Within optB88-vdW, Mg substituting for Nb in A15 Nb3Ge (Pm-3n) (16.7% Mg) is found to have a density of states within about 0.4 eV of the Fermi level of 0.735 states/eV per atom.
rhombohedral MgY4AuZn2 (No. 166) was studied in WC, where its density of states within about 0.4 eV of the Fermi level equals 0.859 states/eV per atom.
Within r2SCAN+D3(BJ)-ATM, H_i (q = 0) in trigonal HfPt4Se10 (No. 164) (45-atom supercell) is found to have a density of states within about 0.4 eV of the Fermi level of 0.168 states/eV per atom.
Sn_Al in Ti2AlC MAX phase (25% Sn doping) was studied in mBEEF, where its density of states within about 0.4 eV of the Fermi level equals 0.376 states/eV per atom.